Simulation summary

PBEsol gives Ba<sub>2</sub>HfZrO<sub>6</sub> (Fm-3m) (-0.5% (001) biaxial strain) a m<sub>e</sub>* of 0.46 m_e.

PBE predicts that HgAlInTe<sub>2</sub>Se<sub>2</sub> (C2) has a m<sub>e</sub>* of 0.12 m_e.

PBE predicts that Mg<sub>6</sub>ZnO<sub>7</sub> (R-3m) has a m<sub>e</sub>* of 0.42 m_e.

PBEsol predicts that a sheet of ZrTiSnSe6 (+1.2% biaxial strain in its plane) (remark: doubtful: the gap is so narrow that the bands may be inverted) has a m<sub>e</sub>* of 0.57 m_e.

PBEsol predicts that LiAgF2 (Cm) (-1.6% uniaxial strain along [100]) (remark: doubtful: the differences between the cells may be largely numerical noise or rounding) has a m<sub>e</sub>* of 0.76 m_e.

PBEsol predicts that Zn<sub>2</sub>SSe (P3m1) has a m<sub>e</sub>* of 0.14 m_e.

PBE predicts that LiMnO<sub>2</sub> (P2/c) (at 4 GPa) has a m<sub>e</sub>* of 1.66 m_e.

LDA gives ZrSiC2 (P63mc) (-0.75% biaxial strain in the (0001) plane) a m<sub>e</sub>* of 0.47 m_e.

LAK predicts that ZnSiO<sub>3</sub> (C2/m) has a m<sub>e</sub>* of 0.34 m_e.

LDA gives AlB<sub>3</sub>N<sub>4</sub> (P-4m2) (-3% (110) biaxial strain) a m<sub>e</sub>* of 0.46 m_e.

r²SCAN+D3(BJ) gives CrI2 (P21) (+3% biaxial strain in the (010) plane) (remark: doubtful) a m<sub>e</sub>* of 1.29 m_e.

r2SCAN gives cubic perovskite SrSnO<sub>3</sub> a m<sub>e</sub>* of 0.21 m_e.